Computed values

crystal & method & remark & step-foot adsorption energy, E$_{ads}$ = E(slab+atom) − E(slab) − E(atom) [eV] \\
\hline
single Zr adatom at a close-packed step of Ir(100) & PBEsol & the same calculation in r2SCAN+rVV10 missed its lab check on metal adatoms & -9.801 \\